Calculated properties

Q: What does r²SCAN+rVV10 give for CuZnTlP$_4$ [No. 119]?
A: The formation energy is -0.07 eV per atom.

Q: What does DFT-r2SCAN give for CaMgAg$_2$ [No. 123]?
A: The formation energy is -0.23 eV per atom.